Computed values

r²SCAN run on low-density amorphous InGaZnO4 (5.53 g/cm³), Zn atom (bonded to 4 O at 1.86 to 2.23 Å), pristine structure from quench run 5 (remark: such values missed their lab check; a learned potential made the glass) finished: nuclear quadrupole coupling constant C_Q of ⁶⁷Zn = 30.3 MHz, quadrupole asymmetry parameter η = 0.82
HSE06 on r2SCAN geometries run on amorphous 5:1:6 indium-gallium-zinc oxide, Zn atom (bonded to 3 O; to 4 O without the defect; 1.83 Å from the defect) at an O vacancy (charge 0; the missing O was bonded to 2 In and 2 Zn; nearest metals In at 1.6 Å, Zn at 1.8 Å, Zn at 2.1 Å, In at 2.3 Å and Ga at 3.7 Å) (remark: such values missed their lab check; a learned potential made the glass; the sign means little, as η is near 1) finished: nuclear quadrupole coupling constant C_Q of ⁶⁷Zn = 27.9 MHz
LAK on r2SCAN geometries run on amorphous oxide of In and Zn in the atomic ratio 2:1, Zn atom (bonded to 5 O; 3.26 Å from the defect) at an O vacancy holding two H (charge +2; as one H on metal and a hydroxyl; the missing O was bonded to 2 In and 2 Zn; nearest metals In at 2.0 Å, Zn at 2.1 Å, In at 2.7 Å, Zn at 3.3 Å and Zn at 3.4 Å) (remark: such values missed their lab check; a learned potential made the glass) finished: nuclear quadrupole coupling constant C_Q of ⁶⁷Zn = -20.3 MHz
r²SCAN run on amorphous oxide of In and Zn in the atomic ratio 1:1, Zn atom (bonded to 4 O at 1.89 to 2.04 Å) (the higher in coupling of 2 such), pristine structure from quench run 1 (remark: such values missed their lab check; a learned potential made the glass) finished: nuclear quadrupole coupling constant C_Q of ⁶⁷Zn = -22.8 MHz, quadrupole asymmetry parameter η = 0.62
r²SCAN run on amorphous oxide of In and Zn in the atomic ratio 1:3, Zn atom (bonded to 4 O at 1.95 to 2.05 Å), pristine structure from quench run 2 (remark: such values missed their lab check; a learned potential made the glass) finished: nuclear quadrupole coupling constant C_Q of ⁶⁷Zn = 19.3 MHz, quadrupole asymmetry parameter η = 0.85